First-principles data

Calculations on a-HfO$_{2}$ sandwiched between two W(110) electrodes (interface (1)) with DFT-r2SCAN (remark: one small model of the interface) yield an areal density of W-Hf bonds from electrode to oxide of 4.4 per nm², a mean length of W-Hf bonds from electrode to oxide of 3.10 Å, an areal density of W-O bonds from electrode to oxide of 12.3 per nm² and a mean length of W-O bonds from electrode to oxide of 2.17 Å.